Simulation summary

the junction between SiGe (Ge content 59.375%) and SiSn (Sn content 3.125%) on Si₀.₇₅Ge₀.₂₅(001) was studied in HSE06+SOC, where its electron barrier from the first layer into the second equals -0.299 eV, its hole barrier from the first layer into the second equals 0.447 eV, its calculated first layer's gap equals 0.834 eV and its calculated second layer's gap equals 0.982 eV.
the junction between GaAs and Al₀.₇₅Ga₀.₂₅As₀.₆₈₇₅P₀.₃₁₂₅ on GaAs(001) was studied in HSE06+SOC, where its electron barrier from the first layer into the second equals 0.074 eV, its hole barrier from the first layer into the second equals 0.531 eV, its calculated first layer's gap equals 1.304 eV and its calculated second layer's gap equals 1.909 eV.
the junction between GaAsSb (Sb content 81.25%) and Al₀.₄₃₇₅Ga₀.₅₆₂₅As₀.₀₆₂₅Sb₀.₉₃₇₅ on InP(001) was studied in HSE06+SOC, where its electron barrier from the first layer into the second equals 0.214 eV, its hole barrier from the first layer into the second equals 0.089 eV, its calculated first layer's gap equals 0.630 eV and its calculated second layer's gap equals 0.933 eV.
Within HSE06+SOC, Al0.6875Ga0.3125As/AlAs0.5P0.5 on GaAs(001) is found to have an electron barrier from the first layer into the second of -0.396 eV, a hole barrier from the first layer into the second of 0.364 eV, a calculated first layer's gap of 1.954 eV and a calculated second layer's gap of 1.923 eV.
the junction between CdSeTe (Te content 68.75%) and CdTe on CdTe(001) was studied in HSE06+SOC, where its electron barrier from the first layer into the second equals 0.284 eV, its hole barrier from the first layer into the second equals -0.076 eV, its calculated first layer's gap equals 1.059 eV and its calculated second layer's gap equals 1.266 eV.
Within HSE06+SOC, the junction between In₀.₃₁₂₅Al₀.₆₈₇₅As₀.₃₇₅P₀.₆₂₅ and GaAs on GaAs(001) is found to have an electron barrier from the first layer into the second of -0.089 eV, a hole barrier from the first layer into the second of -0.633 eV, a calculated first layer's gap of 2.026 eV and a calculated second layer's gap of 1.304 eV.
the junction between InGaAs (In content 31.25%) and InAlP (In content 75%) on In₀.₉₃₇₅Ga₀.₀₆₂₅P(001) was studied in HSE06+SOC, where its electron barrier from the first layer into the second equals 0.595 eV, its hole barrier from the first layer into the second equals 0.571 eV, its calculated first layer's gap equals 0.651 eV and its calculated second layer's gap equals 1.817 eV.
the junction between InGaP (In content 6.25%) and GaAsP (P content 68.75%) on GaAs(001) was studied in HSE06+SOC, where its electron barrier from the first layer into the second equals 0.103 eV, its hole barrier from the first layer into the second equals -0.115 eV, its calculated first layer's gap equals 1.669 eV and its calculated second layer's gap equals 1.656 eV.
the junction between In₀.₅Ga₀.₅As₀.₇₅P₀.₂₅ and ZnCdS (Zn content 12.5%) on MgS₀.₆₂₅Se₀.₃₇₅(110) was studied in HSE06+SOC (remark: this method failed a lab check: barrier for electrons), where its electron barrier from the first layer into the second equals -0.193 eV.
the junction between GaAsP (P content 56.25%) and Al₀.₈₁₂₅Ga₀.₁₈₇₅As₀.₃₇₅P₀.₆₂₅ on GaAs(001) was studied in HSE06+SOC, where its electron barrier from the first layer into the second equals -0.333 eV, its hole barrier from the first layer into the second equals 0.499 eV, its calculated first layer's gap equals 1.711 eV and its calculated second layer's gap equals 1.876 eV.
Within a dielectric-dependent hybrid+SOC, the junction between Ba₀.₅Pb₀.₅Zr₀.₅Ge₀.₅O₃ and K₀.₅Na₀.₅Ta₀.₂₅Nb₀.₇₅O₃ on CaZrO₃(001) (remark: this method failed a lab check: barrier for electrons) is found to have an electron barrier from the first layer into the second of -1.774 eV.
the junction between AlGaAs (Al content 87.5%) and AlGaAs (Al content 68.75%) on GaAs(001) was studied in HSE06+SOC, where its electron barrier from the first layer into the second equals 0.102 eV, its hole barrier from the first layer into the second equals -0.113 eV, its calculated first layer's gap equals 1.965 eV and its calculated second layer's gap equals 1.954 eV.
Within HSE06+SOC, the junction between Hg₀.₅₆₂₅Cd₀.₄₃₇₅S₀.₆₂₅Se₀.₃₇₅ and Hg₀.₁₂₅Zn₀.₈₇₅Se₀.₃₁₂₅Te₀.₆₈₇₅ on InP(001) is found to have an electron barrier from the first layer into the second of 1.382 eV, a hole barrier from the first layer into the second of -0.695 eV, a calculated first layer's gap of 0.745 eV and a calculated second layer's gap of 1.432 eV.
Within HSE06+SOC, the junction between Ge and GeSn (Sn content 12.5%) on Ge(110) is found to have an electron barrier from the first layer into the second of -0.185 eV, a hole barrier from the first layer into the second of -0.266 eV, a calculated first layer's gap of 0.716 eV and a calculated second layer's gap of 0.266 eV.
the junction between In₀.₁₂₅Ga₀.₈₇₅As₀.₁₈₇₅P₀.₈₁₂₅ and GaP on GaP(001) was studied in HSE06+SOC, where its electron barrier from the first layer into the second equals 0.050 eV, its hole barrier from the first layer into the second equals 0.241 eV, its calculated first layer's gap equals 1.926 eV and its calculated second layer's gap equals 2.218 eV.
Within HSE06+SOC, In0.1875Ga0.8125Sb/InAs on InAs(001) is found to have an electron barrier from the first layer into the second of -0.811 eV, a hole barrier from the first layer into the second of 0.672 eV, a calculated first layer's gap of 0.439 eV and a calculated second layer's gap of 0.300 eV.
Within HSE06+SOC, the junction between AlGaP (Al content 43.75%) and AlGaP (Al content 68.75%) on GaP(001) is found to have an electron barrier from the first layer into the second of -0.156 eV, a hole barrier from the first layer into the second of 0.143 eV, a calculated first layer's gap of 2.216 eV and a calculated second layer's gap of 2.203 eV.
the junction between GaAsP (P content 56.25%) and AlGaP (Al content 37.5%) on Al₀.₃₇₅Ga₀.₆₂₅P(110) was studied in HSE06+SOC, where its electron barrier from the first layer into the second equals -0.152 eV, its hole barrier from the first layer into the second equals 0.597 eV, its calculated first layer's gap equals 1.786 eV and its calculated second layer's gap equals 2.232 eV.
In0.0625Ga0.9375As0.125P0.875/GaP on Al0.8125Ga0.1875P(001) was studied in HSE06+SOC, where its electron barrier from the first layer into the second equals -0.038 eV, its hole barrier from the first layer into the second equals 0.107 eV, its calculated first layer's gap equals 2.093 eV and its calculated second layer's gap equals 2.163 eV.
the junction between AlAs and Cd₀.₂₅Mg₀.₇₅S₀.₉₃₇₅Te₀.₀₆₂₅ on GaAs(110) was studied in HSE06+SOC (remark: this method failed a lab check: barrier for electrons), where its electron barrier from the first layer into the second equals -0.163 eV.
the junction between β-Ga₂O₃ and β-(Al₀.₁₂₅Ga₀.₈₇₅)₂O₃ on β-AlGaO₃(−201) was studied in a dielectric-dependent hybrid+SOC, where its electron barrier from the first layer into the second equals 0.176 eV, its calculated first layer's gap equals 5.244 eV and its calculated second layer's gap equals 5.458 eV.
Zn0.5625Mg0.4375S/Zn0.75Mg0.25S on Zn0.5625Mg0.4375S(001) was studied in HSE06+SOC, where its electron barrier from the first layer into the second equals -0.082 eV, its hole barrier from the first layer into the second equals -0.188 eV, its calculated first layer's gap equals 3.785 eV and its calculated second layer's gap equals 3.514 eV.
the junction between InAlN (In content 31.25%) and AlGaN (Al content 6.25%) on In₀.₃₁₂₅Al₀.₆₈₇₅N(0001) was studied in HSE06+SOC, where its electron barrier from the first layer into the second equals 0.135 eV, its calculated first layer's gap equals 2.954 eV and its calculated second layer's gap equals 3.083 eV.
Within HSE06+SOC, CdTe/Hg0.4375Cd0.5625Te on Hg0.4375Cd0.5625Te(001) is found to have an electron barrier from the first layer into the second of -0.525 eV, a hole barrier from the first layer into the second of -0.222 eV, a calculated first layer's gap of 1.263 eV and a calculated second layer's gap of 0.516 eV.
the junction between β-Al₁.₂₅In₀.₂₅Ga₀.₅O₃ and β-Al₁.₅In₀.₂₅Ga₀.₂₅O₃ on β-Ga₂O₃(010) was studied in a dielectric-dependent hybrid+SOC, where its electron barrier from the first layer into the second equals 0.210 eV, its calculated first layer's gap equals 5.919 eV and its calculated second layer's gap equals 6.176 eV.
Within a dielectric-dependent hybrid+SOC, the junction between SrZr₀.₂₅Hf₀.₇₅O₃ and KTaO₃ on SrZr₀.₂₅Hf₀.₇₅O₃(001) (remark: this method failed a lab check: barrier for electrons) is found to have an electron barrier from the first layer into the second of -2.208 eV.
Within HSE06+SOC, the junction between AlAsP (P content 75%) and InGaP (In content 43.75%) on GaAs(001) is found to have an electron barrier from the first layer into the second of 0.404 eV, a hole barrier from the first layer into the second of -0.319 eV, a calculated first layer's gap of 1.870 eV and a calculated second layer's gap of 1.955 eV.
Within HSE06+SOC, the junction between In₀.₃₁₂₅Al₀.₅₆₂₅Ga₀.₁₂₅P and In₀.₄₃₇₅Ga₀.₅₆₂₅As₀.₉₃₇₅P₀.₀₆₂₅ on GaAs(110) is found to have an electron barrier from the first layer into the second of -0.365 eV, a hole barrier from the first layer into the second of -0.909 eV, a calculated first layer's gap of 2.170 eV and a calculated second layer's gap of 0.895 eV.
YInO3/Y0.5Bi0.5ScO3 on PbSnO3(001) was studied in a dielectric-dependent hybrid+SOC (remark: this method failed a lab check: barrier for electrons), where its electron barrier from the first layer into the second equals -0.023 eV.
AlAs/In0.8125Al0.1875P on AlAs0.875Sb0.125(001) was studied in HSE06+SOC, where its electron barrier from the first layer into the second equals -0.055 eV, its hole barrier from the first layer into the second equals 0.009 eV, its calculated first layer's gap equals 1.898 eV and its calculated second layer's gap equals 1.852 eV.
Within HSE06+SOC, the junction between InGaAs (In content 6.25%) and AlGaAs (Al content 68.75%) on In₀.₀₆₂₅Ga₀.₉₃₇₅As(001) is found to have an electron barrier from the first layer into the second of 0.375 eV, a hole barrier from the first layer into the second of 0.397 eV, a calculated first layer's gap of 1.169 eV and a calculated second layer's gap of 1.942 eV.
the junction between β-(Al₀.₇₅Ga₀.₂₅)₂O₃ and β-Al₀.₅In₀.₂₅Ga₁.₂₅O₃ on β-Al₁.₂₅In₀.₂₅Ga₀.₅O₃(001) was studied in a dielectric-dependent hybrid+SOC, where its electron barrier from the first layer into the second equals -1.139 eV, its calculated first layer's gap equals 6.751 eV and its calculated second layer's gap equals 5.242 eV.